When zinc(II) selenide is calculated with hybrid DFT (HSE06), the calculated largest Eg near the Fermi energy is 2.396 eV and the calculated HOMO-LUMO energy gap ΔEHL is 2.396 eV. When ZnSe (F-43m) is measured, the band gap is 2.6 eV (cubic).

When the (010) surface of ZrCoSi in Pnma (5.7 Å film) is calculated with DFT (r2SCAN), the work function is 4.21 eV.

We ran DFT (r2SCAN) on a Fe substitutional on Mo (Fe_Mo) in a sheet of ZnMoF6 (1-in-4 replacement) and found that its net spin magnetisation per cell is 10 μB and its maximum spin magnetic moment on a single atom is 4.181 μB.

We ran DFT (LDA) on a neutral Se vacancy (site 2 of 7) in HfSn3SSe7 in P3m1 (36-atom cell) (remark: doubtful) and found that its net spin magnetisation per cell is 0.123 μB and its maximum spin magnetic moment on a single atom is 0.032 μB.